Calculated properties

organosilicate glass (SiCOH) with 25% of the bridging O atoms replaced by CH₂ (Si₃₂C₁₆O₄₈H₃₂ supercell), reaction Si-C + CH3OH → Si-OCH3 + H-C of one molecule with one Si-C bond, product state for one representative 1.86 Å Si–C bond, attacked Si initially coordinated by 2 O and 2 C, leaving C by 2 H and 2 Si at 108°, 110° and 118° to that bond by r²SCAN+rVV10 (remark: the glass is a bond-switching model) → distance from the attacked Si to the leaving C 3.59 Å, distance from the attacked Si to the molecule's O 1.64 Å, distance from the molecule's O to the transferred H 2.37 Å, distance from the leaving C to the transferred H 1.09 Å
adsorbed NH₃ on Ru(0001) with preadsorbed CO at 9.8 per nm², 1.02 nm² of surface per periodic cell by optB88-vdW//rev-vdW-DF2 (remark: the same calculation in rev-vdW-DF2 missed its lab check on clean surfaces) → adsorption energy (negative if bound) -1.68 eV, change in adsorption energy from the clean surface (positive if weaker) -0.52 eV
clean Pt(111), W atom (in Cl4W; bonded to 4 Cl, and to 3 Pt of the surface) of the adsorbed product of the step WCl5 → WCl4* + Cl*, at a coverage of 0.94/nm² by RPBE ΔSCF on r²SCAN+rVV10 geometries (remark: not checked against measurements; the program warned about the relaxation's electronic state; the product may have lower forms; less sure for a transition metal in a compound) → core-level W 4f7/2 binding-energy shift (relative to W bonded to 6 F in gaseous WF6, after adding the adsorbate-free surface's work function) -6.72 eV
Y-doped InP (F-43m, 3.1×10²⁰ cm⁻³, 1.56% of In sites substituted), without spin-orbit coupling, r2SCAN+rVV10 cell size and shape kept as before doping, periodically spaced neutral dopants by TASK on r²SCAN geometries (remark: not checked against measurements) → number of free carriers per dopant in the host's bands 0.00
freestanding (010)-oriented Hf₀.₅Zr₀.₅O₂ thin film 4 cation layers thick, cut from the ferroelectric orthorhombic Pca2_1 phase, [001] polar axis, Hf and Zr on alternating atomic planes, H₂O adsorbed on both surfaces at 2 per 27 Å² each by HSE06 on r²SCAN+rVV10 geometries (remark: not checked against measurements; sensitive to the arrangement of H; the k-mesh can miss a band edge) → electron affinity (from the bulk band edge, mean of both faces) 2.30 eV
bare (001) surface of monoclinic HfO₂, F atom (in BF2; bonded to B) of reacted BF3 (split into BF2 (on Hf and O) and F (on Hf)), at a coverage of 0.95/nm² by r²SCAN ΔSCF on r²SCAN+rVV10 geometries (remark: not checked against measurements; the surface is metastable, as it has a lower form; other products may be lower) → core-level F 1s binding-energy shift (relative to F bonded to B in gaseous BF3) -3.54 eV, initial-state part of the F 1s shift (relative to F bonded to B in gaseous BF3) -1.84 eV, final-state (screening) part of the F 1s shift (relative to F bonded to B in gaseous BF3) -1.70 eV
methylated silica glass (SiCOH) with equal numbers of methyl groups and Si atoms (simulation cell Si₂₂C₂₂O₃₃H₆₆), reaction Si-O + H2S → Si-SH + H-O of one molecule with one Si-O bond, post-reaction configuration for one bond chosen for a low-lying saddle point, originally 1.64 Å long, with target Si attached to 3 O and 1 C and departing O to 2 Si at 127° relative to the bond by r²SCAN+rVV10 (remark: the glass is a bond-switching model) → distance from the attacked Si to the leaving O 3.34 Å, distance from the attacked Si to the molecule's S 2.17 Å, distance from the molecule's S to the transferred H 2.16 Å, distance from the leaving O to the transferred H 0.98 Å
borophosphosilicate glass with three B and two P to 14 Si (modelled as Si28B6P4O75), reaction B-O + HBr → B-Br + H-O of one molecule with one B-O bond, at one 1.36 Å bond picked as typical, with the attacked B bonded to 3 O, and the leaving O to 1 B and 1 Si at an angle of 137° to the bond, with the molecule beside it, before it reacts by r²SCAN+rVV10 (remark: the glass is a bond-switching model) → distance from the attacked B to the leaving O 1.35 Å, distance from the attacked B to the molecule's Br 3.65 Å, distance from the molecule's Br to the transferred H 1.45 Å, distance from the leaving O to the transferred H 3.51 Å
decomposition of surface-bound CCF₃ to surface-bound CCF₂ and fluorine adatom on Ir(100) by rev-vdW-DF2 → C-F distance in the transition state (breaking bond) 2.10 Å, magnitude of the transition state's imaginary frequency (rigid slab) 230 cm-1, net Bader charge on the adsorbate in the transition state -0.76 e, zero-point correction to the forward barrier -0.05 eV
shorted metal-ferroelectric-metal structure of Pca2_1 ZrO₂(111) with Ru(0001) as top and bottom electrodes, 6 cation planes thick, hcp Ru strained to fit the film, abrupt single-domain model, polarization counted from cubic fluorite, with 1 O added for each outermost cation at its top interface, polarized away from the top interface by r²SCAN+rVV10 (remark: not checked against measurements) → out-of-plane electric field in the film (negative if it opposes the polarization) -3.8 MV/cm
heavily Sb-doped diamond (Fd-3m, doping concentration 5.5 × 10²¹ cm⁻³, 3.12% of C lattice sites), neutral dopants on a regular lattice, r2SCAN cell of the dopant-free crystal, SOC off by TASK on r²SCAN geometries (remark: the same calculation in HSE06 missed its lab check; the Fermi level is uncertain) → Fermi level above the valence band edge 4.343 eV
initially bare α-quartz SiO2(0001), closed by siloxane bridges, after replacing 7.0 O per nm² by S, reaction O(surface) + 1/2 S2(g) → S(surface) + 1/2 O2(g), simulation cell with a 1.44 nm² cross-section parallel to the surface by RPBE//r²SCAN+rVV10 (remark: not checked against measurements) → mean reaction energy (from zero up to this coverage) 2.66 eV
MoSi₂(001)/Pca2_1-Hf₀.₅Zr₀.₅O₂(001)/MoSi₂(001) junction in short circuit with Si termination of both electrodes, 8 cation planes thick, ordered alloy, tetragonal MoSi2 strained to fit the film, abrupt single-domain model, polarization counted from cubic fluorite by PBEsol on r²SCAN+rVV10 geometries (remark: the same calculation in r2SCAN+rVV10 missed its lab check; includes any change in the interface's bonding) → change in the electron barrier on polarization switching (pointing away from the electrode minus toward it) -0.92 eV
gaseous Ge2H4, name: digermene by binary-encounter-Bethe (BEB) theory on G0W0 levels//ωB97X-D3(BJ) (remark: not checked against measurements) → total electron-impact ionization cross section at 70 eV 9.70 Å², total electron-impact ionization cross section at 100 eV 8.72 Å², total electron-impact ionization cross section at 200 eV 6.19 Å², total electron-impact ionization cross section at 500 eV 3.33 Å², total electron-impact ionization cross section at 1000 eV 1.95 Å²
Zn on Ru's site in amorphous Ru50Ta50, mean over sites by DFT (r2SCAN) (remark: a learned potential made the glass) → Bader charge of Zn -0.20 e, Bader volume of Zn 12.7 Å³, magnetic moment of Zn 0 μB, distance from Zn to its nearest atom 2.51 Å
a-SiO₂/ML-MoS₂, Mo atom (bonded to 1 F at 2.19 Å and 5 S at 2.37 to 2.38 Å; bonded to the added F; 3.0 Å into the monolayer MoS2 from the other interface) at an S vacancy with added 2 F (charge +2; 1.2 Å into the monolayer MoS2 from the interface) in a stack by r²SCAN ΔSCF on HSE06+D3(BJ) geometries (remark: atoms' shifts narrowly missed their lab check; one small model of the interface) → core-level Mo 3d binding-energy shift (relative to the mean line inside the monolayer MoS2 without the defect) 1.19 eV